First-principles data

* HP-Bi<sub>2</sub>O<sub>3</sub> (P31c): HSE06 net magnetization 0.00 μB per atom